compound & symmetry & system & functional & median velocity of phonons carrying heat along the worst-conducting direction [km s⁻¹] & median relaxation time of heat-carrying phonons along the lowest-κ direction [ps] \\
\hline
Al4GeO8 & C2/m & at 300 K & r²SCAN & 3.1 & 15 \\